Computed values

crystal & symmetry & theory & result \\
\hline
BaLa$_2$MgRu & P4/mmm & DFT-r2SCAN & average Bader charge of Ba 0.68 e; average Bader charge of La 0.70 e; average Bader charge of Mg 0.85 e; average Bader charge of Ru -2.88 e \\
Zr$_4$Nb$_2$In$_3$C$_3$ & C2/c & DFT-r2SCAN & average Bader charge of Zr 1.59 e; average Bader charge of Nb 1.19 e; average Bader charge of In -0.82 e; average Bader charge of C -2.10 e \\
Y$_6$Sn$_2$AsTe$_3$ & C2/m & r2SCAN+rVV10 & average Bader charge of Y 1.71 e; average Bader charge of Sn -1.98 e; average Bader charge of As -1.95 e; average Bader charge of Te -1.44 e \\
orthorhombic LuGaO$_3$ & - & DFT-r2SCAN & average Bader charge of Lu 2.21 e; average Bader charge of Ga 1.99 e; average Bader charge of O -1.40 e \\
Pd$_{13}$Au$_3$ & Amm2 & DFT-r2SCAN & average Bader charge of Pd 0.03 e; average Bader charge of Au -0.13 e \\
Ca$_4$GaAl$_3$ & Pmm2 & DFT-r2SCAN & average Bader charge of Ca 1.32 e; average Bader charge of Ga -1.83 e; average Bader charge of Al -1.14 e \\
Sr4Pd5PtP6 & Immm & DFT-r2SCAN & average Bader charge of Sr 1.42 e; average Bader charge of Pd -0.34 e; average Bader charge of Pt -0.46 e; average Bader charge of P -0.58 e \\
Ra$_4$Mn$_3$AmO$_{12}$ & R$\bar{3}$m & r2SCAN+U & average Bader charge of Ra 1.64 e; average Bader charge of Mn 1.95 e; average Bader charge of Am 2.30 e; average Bader charge of O -1.23 e \\
LaPtAl2 & Cmcm & DFT-r2SCAN & average Bader charge of La 1.43 e; average Bader charge of Pt -3.87 e; average Bader charge of Al 1.22 e \\
Ni$_3$Ir & I4/mmm & DFT-r2SCAN & average Bader charge of Ni 0.18 e; average Bader charge of Ir -0.53 e \\
Tl$_2$PbMo$_2$O$_8$ & R$\bar{3}$m & DFT-r2SCAN & average Bader charge of Tl 0.84 e; average Bader charge of Pb 1.54 e; average Bader charge of Mo 2.66 e; average Bader charge of O -1.07 e \\
Y$_4$PtTe$_2$S & P2/m & r2SCAN+rVV10 & average Bader charge of Y 1.74 e; average Bader charge of Pt -2.49 e; average Bader charge of Te -1.42 e; average Bader charge of S -1.64 e \\
PdSeO$_3$ & C2/m & r2SCAN+rVV10 & average Bader charge of Pd 0.98 e; average Bader charge of Se 2.08 e; average Bader charge of O -1.02 e \\
Tb$_3$FeGaS$_7$ & P6$_3$ & DFT-r2SCAN & average Bader charge of Tb 1.98 e; average Bader charge of Fe 1.07 e; average Bader charge of Ga 1.32 e; average Bader charge of S -1.19 e \\
Pd$_2$Pt$_5$Cu & I4/mmm & DFT-r2SCAN & average Bader charge of Pd 0.11 e; average Bader charge of Pt -0.14 e; average Bader charge of Cu 0.50 e \\
BaCu$_9$Sn$_4$ & I4/mcm & DFT-r2SCAN & average Bader charge of Ba 1.23 e; average Bader charge of Cu -0.15 e; average Bader charge of Sn 0.03 e \\
C$_{11}$H$_{14}$O$_4$ & P2$_1$ & r2SCAN+rVV10 & average Bader charge of C 0.20 e; average Bader charge of H 0.18 e; average Bader charge of O -1.18 e \\
ZrVO$_4$ & Cmmm & r2SCAN+U & average Bader charge of Zr 2.70 e; average Bader charge of V 2.26 e; average Bader charge of O -1.24 e \\
Tm3Co2Ge4 & C2/m & DFT-r2SCAN & average Bader charge of Tm 1.55 e; average Bader charge of Co -0.40 e; average Bader charge of Ge -0.97 e \\
Pd$_4$Pt$_4$In & I4/mmm & DFT-r2SCAN & average Bader charge of Pd -0.04 e; average Bader charge of Pt -0.22 e; average Bader charge of In 1.01 e \\
SrCaCuO$_3$ & Imm2 & r2SCAN+U & average Bader charge of Sr 1.55 e; average Bader charge of Ca 1.57 e; average Bader charge of Cu 0.95 e; average Bader charge of O -1.36 e \\
LaYNi$_4$In$_2$ & Pmm2 & DFT-r2SCAN & average Bader charge of La 1.28 e; average Bader charge of Y 1.63 e; average Bader charge of Ni -0.52 e; average Bader charge of In -0.41 e \\
HfRh5Al4 & P4/mmm & DFT-r2SCAN & average Bader charge of Hf 1.56 e; average Bader charge of Rh -1.96 e; average Bader charge of Al 2.06 e \\
Ca$_3$MgO$_4$ & Cmmm & DFT-r2SCAN & average Bader charge of Ca 1.51 e; average Bader charge of Mg 1.75 e; average Bader charge of O -1.57 e \\
K$_3$CeY$_2$S$_6$ & C2/m & r2SCAN+rVV10 & average Bader charge of K 0.80 e; average Bader charge of Ce 1.88 e; average Bader charge of Y 2.04 e; average Bader charge of S -1.39 e \\
Mg3Rh4As & I4/mmm & DFT-r2SCAN & average Bader charge of Mg 1.60 e; average Bader charge of Rh -1.18 e; average Bader charge of As -0.08 e \\
Y$_6$SiAs$_2$Se$_3$ & C2/m & DFT-r2SCAN & average Bader charge of Y 1.77 e; average Bader charge of Si -2.17 e; average Bader charge of As -1.94 e; average Bader charge of Se -1.52 e \\
MoSi2-type Hf$_2$Cu & I4/mmm & DFT-r2SCAN & average Bader charge of Cu -1.22 e \\
LaIn$_2$Sb & P4/mmm & r2SCAN+rVV10 & average Bader charge of La 1.33 e; average Bader charge of In -0.20 e; average Bader charge of Sb -0.94 e \\
KNpO$_3$ & Pnma & r2SCAN+U & average Bader charge of K 0.85 e; average Bader charge of Np 2.70 e; average Bader charge of O -1.18 e \\
triclinic C13H12AgN3O3 & #2 & r2SCAN+rVV10 & average Bader charge of Ag 0.65 e; average Bader charge of C 0.43 e; average Bader charge of O -1.26 e; average Bader charge of N -1.32 e; average Bader charge of H 0.12 e \\
La$_2$AgAl$_4$Ge$_3$ & P$\bar{4}$m2 & DFT-r2SCAN & average Bader charge of La 1.36 e; average Bader charge of Ag -1.24 e; average Bader charge of Al 1.10 e; average Bader charge of Ge -1.96 e \\